First-principles data

Task: estimate the HSE06 on r2SCAN geometries result for an O atom (bonded to 1 In and 3 Zn; 3.94 Å from the defect) at interstitial H (charge -1; as H on metal; nearest metals Zn at 1.6 Å, In at 2.0 Å, Zn at 2.4 Å, Zn at 2.6 Å and Zn at 3.2 Å) in amorphous In-Ga-Zn oxide (In:Ga:Zn = 5:1:6) (remark: such values missed their lab check; a learned potential made the glass; usually not the lowest form at this charge; includes a lasting rearrangement of the glass).
Answer: quadrupole coupling C_Q of ¹⁷O 2.57 MHz

Task: estimate the PBEsol on HSE06 geometries result for an N vacancy (charge +1; 5.3 Å into the amorphous Si3N4 from the interface at the N face (000-1) of GaN; nearest its centre are Si at 1.4 Å, Si at 2.0 Å and N at 2.3 Å) in a stack of Si₃N₄ on polar-face GaN (remark: atoms' shifts narrowly missed their lab check; one small model of the interface; includes a wider rearrangement of the stack; atoms move off their sites; a bond of the stack has broken).
Answer: initial-state Si 2p binding-energy shift caused by the defect (one atom 1.4 Å from the defect's centre) -0.02 eV, initial-state Si 2p binding-energy shift caused by the defect (one atom 2.0 Å from the defect's centre) 0.24 eV, initial-state N 1s binding-energy shift caused by the defect (one atom 2.3 Å from the defect's centre) 0.17 eV, initial-state N 1s binding-energy shift caused by the defect (one atom 2.4 Å from the defect's centre, the lower in value of 2 sorts there) -0.61 eV, initial-state N 1s binding-energy shift caused by the defect (one atom 2.4 Å from the defect's centre, the higher in value of 2 sorts there) 0.16 eV and initial-state Si 2p binding-energy shift caused by the defect (one atom 2.7 Å from the defect's centre) -0.65 eV